lithium niobium oxide (Li3NbO4) (I4/mmm), (100) slab, 10.2 Å thick film
functional: HISS+SOC
calculated direct band gap: 3.805 eV